Calculated properties

PET-OMat-S (machine-learned potential) predicts that NiCuAl (11-20) (#156) (t_film = 5.4 Å) has a surface energy of 1.51 J/m2.
PBE predicts that the (001) surface of HfZr2N3 (I4/mmm) (6.9 Å film) has a work function of 2.13 eV.
PBEsol gives aluminum-site lead (PbAl) in alpha-calcium pentafluoroaluminate (1 out of 4) a calculated widest gap near the Fermi level of 4.494 eV and a calculated gap between filled and empty levels of 0.089 eV.
r2SCAN+D3(BJ)-ATM predicts that Cd5SSe4 (100) (#44) (t_film = 8.7 Å) (remark: doubtful: it includes the strain energy of another functional's geometry) has a surface energy of 0.46 J/m2.
optB88-vdW predicts that ZrTiSi4 (010) (#38) (t_film = 5.4 Å) has a work function of 4.60 eV.
In the lab, TiO2 (phase not stated) shows an ionisation energy of 7.3 eV. PBE gives the (010) surface plane of brookite (titanium(IV) oxide) (t_film = 4.6 Å) an ionization potential of 8.08 eV.
PBE gives a film with its surfaces parallel to the (0001) planes of Fe3Ni2 (≈8-Å-thick layer, film plane {111} in the underlying cubic frame, outermost Fe exchanged for W) a work function of 3.71 eV.
HSE06@PBE predicts that fluorine-site oxygen (OF) in cadmium difluoride (#139) (-1.2% equibiaxial strain parallel to (001), O doping level 4.17%) has a calculated gap between filled and empty levels of 2.533 eV, a net spin moment of the cell of 1 μB and a largest spin moment on one atom of 0.440 μB.
WC predicts that V substituting for Ti in FeB-type TiSi (Pnma) (6.25% V) has a density of states within about 0.4 eV of the Fermi level of 0.443 states/eV per atom.
LDA gives sulfur-site selenium (SeS) (site 2 of 5) in MgCd2Zn2S5 (#160) (1 out of 20) (remark: doubtful: it includes the strain energy of another functional's geometry) a substitution energy of 0.65 eV.
PET-MAD-S 1.6 (machine-learned potential) gives CdHgSeTe (P3m1) an elastic constant C44 of 11.35 GPa, a Poisson's ratio (Hill average) of 0.356, a longitudinal speed of sound in a polycrystal of 2.989 km/s, a transverse speed of sound in a polycrystal of 1.414 km/s and an elastic Debye temperature of 148.8 K.
PBE gives Zn2InAl3O8 (#8) a volume of 10.8 Å³/atom.
PBEsol gives germanium-site nitrogen (NGe) in Si4GeC3 (#215) (1 out of 4) a lattice constant a of 4.575 Å, a mean distance from the doped site to its 4 nearest neighbours of 1.927 Å and a change in volume per atom of -5.727 %.
PBEsol gives the (111) surface of antifluorite Mg2Sn (Fm-3m) (11.8 Å film) an ionization potential of 3.45 eV.
GLLB-SC gives K2HgO2 (100) (#139) (t_film = 7.8 Å) a calculated smallest direct gap of 4.465 eV.
SevenNet-0 (machine-learned potential) predicts that In3Al2P5 (#44) has a formation energy of -0.38 eV/atom.
PBE+D3(BJ) gives tellurium-site iodine (ITe) (site 8 of 8) in W3MoTe8 (#6) (1 out of 16) a density of states within about 0.4 eV of the Fermi level of 0.303 states/eV per atom.
PW91 gives CrB-type molybdenum monoboride (001) (t_film = 7.7 Å) a work function of 4.14 eV.
PBEsol predicts that the (010) surface of CdZnO2 (Cm) (6.8 Å film) has a surface energy of 0.85 J/m2.
PET-OMAD-S (machine-learned potential) predicts that silicon-site bismuth (BiSi) (next to 4 Si) in SnSi7 (#215) (1 out of 28) has a substitution energy of 1.21 eV.
HSE06@PBE predicts that a nanosheet of molybdenum(IV) selenide has a calculated band gap of 1.93 eV.
In the lab, SnS (Pnma) shows an electron affinity of 3.65 eV (single crystal, 300 K, XPS and IPES). HSE06@PBE predicts that α-stannous sulfide (010) (t_film = 4.0 Å) has an electron affinity of 3.66 eV.
HSE06 predicts that KGaF4 (I-4m2) (remark: doubtful: the result may owe much to the strain of another method's geometry) has a calculated band gap of 7.31 eV.
PBE gives ZrCuSiAs (100) (#129) (t_film = 3.6 Å) a density of states within about 0.2 eV of the Fermi level of 0.674 states/eV per atom.